Calculated properties

Crystal  Space group  Functional  Compression modulus [GPa]
PbTlZr16C8Te6  No. 38  PBEsol  141
TaMnO3  No. 148  r2SCAN  168
MgCe6N8  No. 225  r2SCAN  152
Pt2SiP6  No. 14  r2SCAN  161
Co2MoZrSi2  No. 31  r2SCAN+rVV10  225
BaB5C2N2H3  No. 7  r2SCAN  97
Al2Ni7O10  No. 51  r2SCAN+U  208
Pd5TiTe  No. 123  r2SCAN  134
AuGe7V16O48  No. 1  r2SCAN+U  180
RbHfTa16Bi2  P4mm  r2SCAN  122
AgAu2TaTe4  P-42c  r2SCAN+rVV10  29
SnSe2  No. 122  r2SCAN+rVV10  19